When gaseous SnF4(OMe2)⁻ (doublet, in loosely held pieces, anion of: (dimethyl ether)tetrafluorotin) is calculated with ωB97X-D3(BJ), the minimum internuclear distance r_min(Sn–F) is 1.952 Å and the distance between Sn and O is 4.887 Å.